DFT results

ScCl3 [R-3], sheet, 3 layers by r²SCAN+D3(BJ) -> average nearest-neighbor distance 2.490 angstrom, thickness excluding van der Waals radii 14.64 angstrom, mean layer spacing 5.901 angstrom
InGa2As3 [Imm2], (100) surface, 6.1 Å film by SevenNet-l3i5 (machine-learned potential) -> E_surf 0.52 J/m^2
ZrTiSi4 [F222], (110) surface, 8.6 Å film by DFT-PBEsol -> electronic density of states near the Fermi level (within about 0.2 eV) 0.615 states/eV per atom
ordered HfSn₀.₅Ge₀.₅O₄ [Immm] by DFT-PBEsol -> theoretical density 8.069 g/cm^3, average nearest-neighbor distance 1.973 angstrom, a-axis length 6.242 angstrom, b 6.656 angstrom, length of lattice vector c 6.700 angstrom, average distance between Ge and its 6 nearest neighbours 1.937 angstrom
CHf₂N₂Ti (001) [I4/mmm], thickness t = 13.7 Å by r²SCAN+SOC -> work function φ 2.25 eV
Ni-Fe compound Ni₃Fe [Pmmn], (100) facet, thickness t = 8.1 Å by DFT-PBE -> average nearest-neighbor distance 2.463 angstrom, distance between the top and bottom atomic planes of the slab 6.088 angstrom, shortest interatomic distance d_min 2.457 angstrom
AlAs₂In₂Sb [P3m1], magnesium substitutional on indium (next to 3 As and 1 Sb), with 25% magnesium and -1.6% equibiaxial strain parallel to (0001) in the ordered crystal's frame by DFT-PBEsol -> computed ε(lowest unoccupied) − ε(highest occupied) 0.000 eV
Ni-Au-In compound Ni₂AuIn₂ [P3m1] by DFT-PBEsol (remark: without LO-TO splitting) -> maximum zone-center phonon frequency (no LO-TO splitting) 236 cm-1
C54 TiSi2 [Fddd], (001) surface, 6.4 Å film by MS2 (remark: doubtful: it includes the strain energy of another functional's geometry) -> E_surf 2.15 J/m^2
Pt-Al compound PtAl₄ [I4/m] by MEAM (force field) -> volume 15.1 Å³ per atom
WMo3S4Se4 [Cm], neutral S vacancy (site 3 of 4), 24-atom cell, from the pure elements by PET-MAD-S 1.6+D3(BJ) (machine-learned potential) -> formation energy 3.37 eV
ordered Al₀.₅Ga₀.₅B₂N₃ [Pm], neutral boron vacancy (site 3 of 4), 24-atom supercell, elemental reference states by DFT-PBEsol -> formation energy 7.34 eV